DFT results

At the PBE+D3(BJ) level, an atomically thin sheet of ZrSn2Se6 [C2/m, monoclinic] (number of layers: 2) shows an ionization potential of 5.8 eV.

According to r2SCAN meta-GGA, a sheet of Ge2SSe3 (remark: doubtful) has an ionization potential of 5.7 eV.

According to PBE+D3(BJ), the (111) surface of cubic Ag2O [Pn-3m] (5.6 Å film) has an ionization potential of 5.2 eV.

At the BLYP level, the Li4CdP2(11-20) surface [R-3m, rhombohedral] (10.9 Å thick film) shows an ionization potential of 3.7 eV.

At the r²SCAN+rVV10 level, an atomically thin sheet of Sb2SeTe2 [R3m, rhombohedral] (number of layers: 3) (remark: doubtful) shows an ionization potential of 5.5 eV.

According to DFT (PBE), the (110) facet of galena (PbS) [Fm-3m, cubic] (8.3 Å thick film) has an ionization potential of 4.4 eV. In experiments on PbS (Fm-3m), the ionisation energy is 5 eV (photoemission threshold).

At the DFT (PBE) level, the GaAlO3(11-20) surface [R3c, rhombohedral] (4.9 Å thick film) shows an ionization potential of 6.8 eV.

At the DFT (PBEsol) level, the Ag2Se(010) surface [Cmcm, orthorhombic] (11.6 Å thick film) shows an ionization potential of 5.1 eV.